First-principles data

When Na2Ca3PuS6 (space group C2/m, No. 12) is calculated with r2SCAN meta-GGA, the mean electron mass is 8.50 m_e.